When LiFeZr₂O₆ (R3) is calculated with DFT (PBEsol) (remark: doubtful), the mean electron mass is 3.49 m_e. When YCuPdIn (F4̄3m) (on the lattice of YPtPdIn) is calculated with LAK, the computed band gap is 0.00 eV. When Ni2Te (Cmcm) (+0.5% biaxial strain in the (010) plane) is calculated with rVV10 (remark: without LO-TO splitting), the top optical phonon is 253 cm-1. When NaAg₃HfS₄ (P4̄3m) (+1.12% shear strain between [001] and [110]) is calculated with DFT (PBEsol), the lowest optical phonon at the zone centre (negative if imaginary) is 42.29 cm⁻¹, the mean electronic relative permittivity is 5.264 and the long-wavelength refractive index (mean over directions) is 2.294.